Ru (P63/mmc), adsorbed atomic F on the (0001) surface, unreconstructed, with the A step (close-packed, with a square microfacet), on the vicinal (01-19) surface with terraces 10.5 Å wide on average, between A and B steps in turn, one F per 8.1 Å of step, with F in the terrace's middle, bonded to 1 Ru of the terrace / DFT-PBEsol / height above the unrelaxed terrace: 1.89 Å / shortest F-Ru distance: 1.93 Å
cubic Cu (Fm-3m, No. 225), Se adatom on the (111) surface, stepped (557) face without reconstruction, close-packed A ledges with square microfacets, 12.4 Å terrace width, one Se adatom per 7.6 Å of ledge, sitting in an hcp hollow halfway across the terrace and binding 3 terrace Cu atoms / DFT-PBEsol / height above the unrelaxed terrace: 1.78 Å / shortest Se-Cu distance: 2.33 Å